First-principles data

1. ordered GeS₀.₅Se₁.₂₅Te₀.₂₅ (P3m1, trigonal): r2SCAN-L electronic DOS in a window of about ±0.4 eV centered on the Fermi energy 0.285 states/eV per atom
2. ScAl3 (R-3m): HSE06 electronic DOS in a window of about ±0.4 eV centered on the Fermi energy 0.266 states/eV per atom